Simulation summary

DD-PBE0 on HSE06 geometries predicts that the fluorine–hydrogen complex (F_O–H_i) in monoclinic ZrO2 (charge +1, spin 1/2, on the O site with 3 Zr at a mean 2.09 Å, about C1 symmetry, nucleus: Zr with 7 O at 2.05 to 2.25 Å, 3.34 Å from the atom with the most spin) (remark: not checked against measurements; this charge is never the stable one) has a quadrupole coupling eQVzz/h of ⁹¹Zr of -30.5 MHz. r²SCAN on HSE06 geometries predicts that a magnesium dopant on a hafnium site (MgHf) in HfZrO4 [Pc] (polar orthorhombic phase, Hf and Zr in alternate (001) planes, charge -1, spin 1/2, about C1 symmetry, nucleus: Zr with 7 O at 2.01 to 2.28 Å, 2.28 Å from the atom with the most spin) has a quadrupole coupling eQVzz/h of ⁹¹Zr of -33.6 MHz and a net spin on the atom (in its Voronoi cell) of -0.011 electrons.